DFT results

## beta-Pt2Si
GGA-PBEsol results
wavenumber of the lowest-lying optical phonon at the Brillouin zone centre (negative if imaginary): 46.72 cm^-1

## SrIn2SnO6 (R3)
SevenNet-l3i5 (machine-learned potential) results
wavenumber of the lowest-lying optical phonon at the Brillouin zone centre (negative if imaginary): 108.2 cm^-1

## Cd5S4Se (R3m)
HSE results
wavenumber of the lowest-lying optical phonon at the Brillouin zone centre (negative if imaginary): 28.38 cm^-1

## AgBa2Mg3 (R-3m, rhombohedral)
SevenNet-l3i5 (machine-learned potential) results
wavenumber of the lowest-lying optical phonon at the Brillouin zone centre (negative if imaginary): 38.72 cm^-1

## OV2 (P-3m1, trigonal)
r²SCAN results
wavenumber of the lowest-lying optical phonon at the Brillouin zone centre (negative if imaginary): 75.22 cm^-1

## ZrS2 (R-3m)
optB88-vdW results
wavenumber of the lowest-lying optical phonon at the Brillouin zone centre (negative if imaginary): 145.8 cm^-1

## BrCl5Cs2Ge2 (Cm, monoclinic)
r²SCAN results
wavenumber of the lowest-lying optical phonon at the Brillouin zone centre (negative if imaginary): -119.0 cm^-1
average ε∞: 3.477
polarization-averaged long-wavelength refractive index: 1.865

## CaRuCuSi2 (I-4m2)
GGA-PBEsol results
wavenumber of the lowest-lying optical phonon at the Brillouin zone centre (negative if imaginary): 160.9 cm^-1
basal-plane resistivity due to electron-phonon scattering at 300 K: 20.39 μΩ-cm
phonon contribution to the c-axis resistivity at 300 K: 28.21 μΩ-cm
λe-ph: 0.338
mean free path le of conduction electrons at 300 K: 6.228 nm

## Cd2Si2PSbAs2 (C2), +2% uniaxial strain along [010]
LDA results
wavenumber of the lowest-lying optical phonon at the Brillouin zone centre (negative if imaginary): 47.83 cm^-1

## As7Ga3In4 (R3m, rhombohedral)
r²SCAN results
wavenumber of the lowest-lying optical phonon at the Brillouin zone centre (negative if imaginary): 27.73 cm^-1
isotropic average of the lattice thermal conductivity tensor at 300 K: 14.45 W/mK
lattice thermal conductivity perpendicular to the c axis at 300 K: 15.71 W/mK
c-axis κ_lat at 300 K: 11.91 W/mK
directionally averaged lattice thermal conductivity at 300 K without isotope scattering: 14.53 W/mK

## Cd3Te5Zn2 (R3m, rhombohedral), +3% strain along [11-20], no Poisson relaxation
Stillinger-Weber (force field) results
wavenumber of the lowest-lying optical phonon at the Brillouin zone centre (negative if imaginary): 28.70 cm^-1

## BiFTe (P3m1, trigonal), -0.8% axial strain in the [11-20] direction
SevenNet-0+D3(BJ) (machine-learned potential) results
remark: doubtful: it relaxed to a cell whose proportions differ from the given one's by over 8%
wavenumber of the lowest-lying optical phonon at the Brillouin zone centre (negative if imaginary): 81.26 cm^-1